[DFT-PBE] LiBeN (P2₁/c, #14): G = 65 GPa, elastic modulus (E) = 158 GPa